compound & space group & system & theory & remark & result \\
\hline
gas-phase dissociation MoCl(OMe)⁻ → Mo(OMe)⁻ + Cl & - & - & ωB97M-V//ωB97X-D3(BJ) & not checked against measurements & dissociation energy at 0 K 5.01 eV \\
formation of the MoOF⁺/F⁻ ion pair in electron collisions with free MoOF$_2$ molecules & - & - & CCSD(T)//ωB97X-D3(BJ) & not checked against measurements; some of this molecule's thresholds have a large triples correction & thermodynamic threshold energy at 0 K 10.70 eV \\
gaseous Zr(MeCp)2Me & - & name: methylbis(methylcyclopentadienyl)zirconium & ωB97X-D3(BJ) & - & minimum center–ligand bond length r(Zr–C) 2.280 Å; longest Zr(center)–C(ligand) distance 2.524 Å; C-Zr-MeCp angle 110 degrees; MeCp-Zr-MeCp angle 140 degrees \\
CoSi$_2$ (cobalt disilicide) & Fm$\bar{3}$m & randomly placed B atoms on Si sites, concentration 18% on the silicon sublattice, 12.1 per 100 sites overall, frozen ions, orientationally averaged & PBEsol + Kubo-Greenwood & not checked against measurements; many defects may have changed form on relaxing & ρ$_{res}$ 218 μΩ-cm; residual resistivity per unit defect concentration 18 μΩ cm per % of sites \\